First-principles data

Pt₂Ge₂TeS (P2₁)
functional: vdW-DF3-opt2
calculated VBM–CBM gap: 0.16 eV

LiCa₂AsO (P4/mmm)
functional: DFT-LDA
calculated minimum direct energy gap: 0.305 eV